DFT results

With r2SCAN+rVV10, we obtain for Hg$_2$Ba$_3$O in Cmcm, no. 63 a bulk elastic modulus of 28 GPa.

With r2SCAN+rVV10, we obtain for InCdSbTe in Pmm2, no. 25 a ρ of 5.68 g/cm^3, a decomposition energy (negative if stable) of 56 meV atom⁻¹ and a cohesive energy (E$_{coh}$) of 2.62 eV/atom.